Au2PBi (I-42d), on the lattice of In2PBi by DFT (r2SCAN) => mean nearest-neighbour distance 2.612 Å, average distance from the Au site to its 4 nearest neighbors 2.770 Å
RbCd2Zn2As3 (P-4m2), on the lattice of RbMg2Zn2As3 by DFT (r2SCAN) => mean nearest-neighbour distance 2.725 Å, average distance from the Cd site to its 9 nearest neighbors 2.926 Å
Sc<sub>7</sub>BiO<sub>4</sub>Se<sub>8</sub> (I4mm), using the Sc<sub>7</sub>BiO<sub>4</sub>S<sub>8</sub> cell parameters by DFT (r2SCAN) => mean nearest-neighbour distance 2.340 Å, mean first-shell distance at the Se site 2.624 Å
Sr2CaSe3 (Cmcm), +2.25% shear strain between [001] and [010] by hybrid DFT (HSE06) => mean nearest-neighbour distance 3.048 Å, min. Se–1NN distance 3.014 Å, longest Se bond length in the first coordination shell 3.166 Å
HfZrCo2B6 (C2/m), on the lattice of HfTiCo2B6 by DFT (r2SCAN) => mean nearest-neighbour distance 1.927 Å, average distance from the Zr site to its 14 nearest neighbors 2.467 Å
Ga2TeSe2 (P1), +2.4% biaxial strain in the (001) plane, other dimensions held by DFT (r2SCAN) => mean nearest-neighbour distance 2.443 Å, min. Se–1NN distance 2.356 Å, longest Se bond length in the first coordination shell 2.507 Å
LaCuAl (P-6m2), using the LaPdAl cell parameters by DFT (r2SCAN) => mean nearest-neighbour distance 2.818 Å, average distance from the Cu site to its 3 nearest neighbors 2.577 Å
In<sub>4</sub>Al<sub>2</sub>N<sub>3</sub>Sb<sub>3</sub> (P3m1), using the In<sub>4</sub>Al<sub>2</sub>N<sub>3</sub>As<sub>3</sub> cell parameters by DFT (r2SCAN) => mean nearest-neighbour distance 2.207 Å, average distance from the Sb site to its 4 nearest neighbors 2.591 Å
CaLaZn (I4mm), uniaxially strained by +1.6% along [100], zero transverse strain by DFT (r2SCAN) => mean nearest-neighbour distance 3.187 Å, min. Zn–1NN distance 3.186 Å, longest Zn bond length in the first coordination shell 3.188 Å
Au<sub>2</sub>CuSb (P4/mmm), using the Au<sub>2</sub>CuBi cell parameters by DFT (r2SCAN) => mean nearest-neighbour distance 2.829 Å, average distance from the Sb site to its 14 nearest neighbors 3.267 Å
ZrCu6Al (P4/mmm), on the lattice of ZrPt6Al by DFT (r2SCAN) => mean nearest-neighbour distance 2.738 Å, average distance from the Cu site to its 12 nearest neighbors 2.800 Å
Ta<sub>3</sub>VCo<sub>2</sub> (Fmm2), uniaxially strained by +1.5% along [001], zero transverse strain by DFT (r2SCAN) => mean nearest-neighbour distance 2.529 Å, min. Co–1NN distance 2.452 Å, longest Co bond length in the first coordination shell 2.595 Å